DFT results

With r2SCAN+SOC, we obtain for AlVW in I4mm, #107 an average volume per atom of 14.7 Å^3/atom.
Calculations on chalcopyrite zinc tin nitride with DFT-r2SCAN yield a mass density of 6.513 g/cc, a mean nearest-neighbor separation of 2.059 Å, a lattice parameter a of 4.751 Å, a lattice parameter c of 9.584 Å and a ⟨d⟩ from the Sn site to its 4 NNs of 2.072 Å.